Calculated properties

## Se [C2, #5]
revPBE+D3(BJ) results
bulk modulus: 35 GPa
lab value: Se (P3121): bulk modulus 8.3 GPa (298 K)

## BiInNi2 [Pmn21, #31]
SevenNet-l3i5 (machine-learned potential) results
bulk modulus: 98 GPa